CaSiGe (R3m) by PET-OMat-S (machine-learned potential) => alloy formation enthalpy from the R-3m parent compounds CaSi₂ and CaGe₂ 13.88 meV atom⁻¹